- V_O near the SiO2/4H-SiC(1-100) interface, a-SiO2 side, 5.5 Å from interface 2, site with 2 Si nearest neighbors: r2SCAN (remark: one site in one model; a metastable level in HSE06; the same calculation in HSE06 missed its lab check) transition level above valence band of 4H-SiC (+2/+1) 0.59 eV